Simulation summary

* rocksalt NbC [Fm-3m, No. 225], Si dopant on a Nb site (SiNb), 1 out of 16: DFT-PBEsol substitution energy E_sub 3.48 eV
* (100)-oriented Ca₂Ni₂Zn surface [Immm, No. 71], film 6.1 angstroms in thickness: rev-vdW-DF2 (remark: doubtful) DOS within ~0.2 eV of EF 0.565 states/eV per atom
* (10-10)-oriented HfNi₃Zn₂ surface [P-3m1, No. 164], film 10.8 angstroms in thickness: DFT-HSE06 computed Eg 0.00 eV
* Sr₄SiGeO₈ [Cmmm, No. 65]: DFT-r2SCAN (remark: doubtful) harmonic mean of the directional hole effective masses 1.427 mₑ
* (100)-oriented MgIrZn₂ surface [I4/mmm, No. 139], film 7.6 angstroms in thickness: HISS+SOC (remark: doubtful: it includes the strain energy of another functional's geometry) E_surf 1.60 J m⁻²
* (010)-oriented YGe₂NbO₆ surface [Amm2, No. 38], film 12.4 angstroms in thickness: HISS computed minimum direct band gap 4.347 eV
* stannite Cu₂CdSnTe₄, Mn dopant on a Cu site (MnCu), 10% Mn-doped: DFT-r2SCAN (remark: doubtful: the moment doesn't fit the electron count, so bands are partly filled on this k-mesh) total spin moment ms of the cell 4.75 μB, largest atomic spin magnetic moment 4.442 μB
* RuRhFe₂P₄ [Pm, No. 6]: DFT-r2SCAN DOS within ~0.4 eV of EF 0.312 states/eV per atom, spin polarization near EF 3.18 %, largest atomic spin magnetic moment 0.790 μB
* In₅Ga₃P₆As₂ [Pm, No. 6], neutral P vacancy defect (VP) (site 5 of 6), 32-site supercell, all Δμ = 0 relative to the elemental phases: DFT (LDA) (remark: doubtful: it includes the strain energy of another functional's geometry) formation enthalpy 2.49 eV
* In₂Ga₄As₃Sb₃ [P31m, No. 157], Si dopant on an As site (SiAs), 1 out of 9: optB88-vdW (remark: doubtful: it includes the strain energy of another functional's geometry) substitution energy E_sub 1.10 eV
* Ag2V3S6Te [P-62m]: PBEsol+DMFT largest long-lived d-shell local moment in the paramagnetic state 0.310 μB, largest instantaneous d-electron local moment 1.840 μB
* Zr₆MnInBi [P-6, No. 174]: WC (remark: doubtful: it includes the strain energy of another functional's geometry) energy of mixing ΔE_mix (reference states: Zr₆MnIn₂ and Zr₆MnBi₂, both in space group P-62m) 2.966 meV/atom
* Ge₂PtSe₂Te₂ [C2/m, No. 12], 2D form, thickness 1 layer: r2SCAN+D3(BJ) heat of formation -0.21 eV per atom
* Mg₂PbMnO₆ [R3, No. 146]: DFT-HSE06 computed Eg 2.74 eV
* Hf₂TiMo₃N₆ [P1, No. 1], neutral Hf vacancy defect (VHf) (site 2 of 2), 36-site supercell, all Δμ = 0 relative to the elemental phases: DFT-PBEsol formation enthalpy 4.20 eV
* (100)-oriented CaGa₃Al surface [I4mm, No. 107], film 8.6 angstroms in thickness: DFT-HSE06 vacuum work function 4.01 eV